crystal	symmetry	case	functional	remark	result
amorphous multicomponent oxide with In, Ga and Zn cations in a mole ratio of 2:3:1	-	O atom (bonded to 2 In and 1 Ga; 3.45 Å from the defect) at an O vacancy holding one H (charge +1; as H on metal; the missing O was bonded to 2 In and 2 Ga; nearest metals Ga at 1.9 Å, Ga at 2.4 Å, In at 2.4 Å, In at 2.8 Å and In at 3.4 Å)	r2SCAN	such values missed their lab check; a learned potential made the glass	electric quadrupole coupling constant C_Q of the O-17 nucleus 4.68 MHz; asymmetry parameter η of the electric field gradient tensor 0.89
β-Si<sub>3</sub>N<sub>4</sub>(0001) surface with 6.0 Si-H and 6.0 NH groups per nm²	-	etch step (*N)2(*NH)SiH + HF(g) + H2O(g) → (*N)2SiHF···*NH2 + H2O(g) (HF adding across the Si-N back bond (to *NH), with H2O as the proton's relay), 1.50 nm² surface cell	HSE06-D3(BJ)//r2SCAN+rVV10 with a CCSD(T) cluster correction	not checked against measurements	co-adsorption energy of the two reactant molecules (negative if bound) -0.86 eV; ΔE (separated reactants → separated products) 0.11 eV; ΔE<sub>rxn</sub> from isolated reactants to adsorbed products (before desorption) -0.18 eV; desorption energy of the gas-phase product 0.30 eV
hydroxylated monoclinic HfO2(-111), with 2.3 terminal OH and 2.3 bridging OH per nm²	-	N atom (in C8H24N4Ta; bonded to 2 C and Ta, and to Hf of the surface) of the adsorbed product of the step O-H* + Ta(NMe2)5 → O-Ta(NMe2)4* + HNMe2, coverage 0.76 per nm²	PBEsol ΔSCF on r2SCAN+rVV10 geometries	not checked against measurements; the product may have lower forms	nitrogen 1s core-level binding-energy shift relative to N bonded to 2 C and Ta in gaseous Ta[N(CH3)2]5, mean of 5 atoms of this kind -0.12 eV
reaction Rh(EtCp)(chd)* → Rh(chd)* + (EtCp)* on Rh(111) precovered with 7.6 CO per nm²	-	1.57 nm² cell, chd: 1,3-cyclohexadiene	RPBE//rev-vdW-DF2	a lower path may have been missed; DFT didn't follow the whole path; the reactant is unbound in this method, so this means little	forward barrier E<sub>a</sub>,fwd, referenced to the adsorbed reactant 0.60 eV
rutile germanium(IV) oxide	-	technetium-on-germanium substitution, lowest-energy configuration for each charge state	HSE06	the supercell may bias an open shell's anisotropy; not checked against measurements	ΔE<sub>form</sub> at ε<sub>vol</sub> = -1.5% (hydrostatic), q = +2, E<sub>F</sub> at VBM 115 meV; ΔE<sub>form</sub> at ε<sub>vol</sub> = +1.5% (hydrostatic), q = +2, E<sub>F</sub> at VBM -114 meV; ΔE<sub>form</sub> (-2% biaxial strain, (001) plane, q = +2, E<sub>F</sub> at VBM) 116 meV; ΔE<sub>form</sub> (+2% biaxial strain, (001) plane, q = +2, E<sub>F</sub> at VBM) -168 meV; formation energy relative to the unstrained crystal at -1% strain under [100] uniaxial stress, charge +2, Fermi energy at the valence band edge 5 meV; formation energy relative to the unstrained crystal at +1% strain under [100] uniaxial stress, charge +2, Fermi energy at the valence band edge -34 meV
copper dialuminide	I4/mcm	interstitial O paired with Ru substituting for Cu, θ-type cell of 96 sites, r = 3.19 Å, 2 common host neighbours, 4 Al around O	PBEsol on rescaled r2SCAN geometries	not checked against measurements; may not be converged with the k-mesh	binding energy (positive for attraction) 0.005 eV
rutile tin(IV) oxide	P4<sub>2</sub>/mnm	nitrogen-on-oxygen substitution, N↑ − N↓ equivalent to 2 μB at q = +1 and 1 μB at q = 0	HSE06	one charge is never the lowest (negative U)	(0/+) thermodynamic transition level above the valence band edge 0.32 eV; (0/+) thermodynamic transition level below the conduction band edge 2.54 eV
reactant complex of the gas-phase oxidative addition Cu(acac) + Si2H6 → Cu(SiH3)2(acac)	-	singlet; acac: acetylacetonate	ωB97M-V//ωB97X-D3(BJ)	not checked against measurements	H − H(separated reactants) at 298 K -83.4 kJ/mol
homogeneous gas-phase protolytic reaction between MoF<sub>5</sub> and H<sub>2</sub>O<sub>2</sub> producing Mo(OOH)F<sub>4</sub> and HF	-	-	transition-state theory with Eckart tunneling on ωB97M-V//ωB97X-D3(BJ)	this method missed its lab check on rates	log10 k<sub>HPL</sub> at 100 °C (k in cm³/molecule/s) -15.1; log10 k<sub>HPL</sub> at 200 °C (k in cm³/molecule/s) -15.0; log10 k<sub>HPL</sub> at 300 °C (k in cm³/molecule/s) -14.9; log10 k<sub>HPL</sub> at 400 °C (k in cm³/molecule/s) -14.8
clean ZrN(100) surface with an adsorbed Sn_4 cluster	-	lowest-energy structure found, unreacted with the surface	r2SCAN+rVV10	this method missed its lab check	E<sub>b</sub> = [n E<sub>adatom</sub>/slab − E<sub>cluster</sub>/slab − (n − 1) E<sub>slab</sub>]/n -0.22 eV; energy required to detach a single atom from the cluster onto the bare surface as an isolated adatom -0.33 eV; average binding energy per atom of the supported cluster, free-atom reference (positive = bound) 3.67 eV; energy to split into supported clusters of 2 and 2 atoms -0.25 eV
gaseous Mo(vtms)(CO)5	-	name: pentacarbonyl(vinyltrimethylsilane)molybdenum	B2GP-PLYP-D3(BJ)//ωB97X-D3(BJ)	not checked against measurements	vertical ionisation energy (VIE) 8.04 eV; adiabatic ionization energy 7.82 eV; adiabatic electron affinity for forming the anion as weakly bound fragments 0.81 eV; VDE (anion optimizes to a loose complex of fragments) 2.06 eV
monoclinic zirconium(IV) oxide	-	complex formed by a magnesium-on-zirconium substitution and a nitrogen-on-oxygen substitution, charge +2, spin 1/2, on the O site with 3 Zr at a mean 2.09 Å, about C1 symmetry, nucleus: Mg with 4 O at 1.94 to 2.03 Å and 1 N at 2.03 Å, part of the defect, 2.03 Å from the atom with the most spin	r2SCAN on HSE06 geometries	-	e²qQ/h for ²⁵Mg 12.9 MHz; integrated spin magnetization in the atom's Voronoi volume 0.022 electrons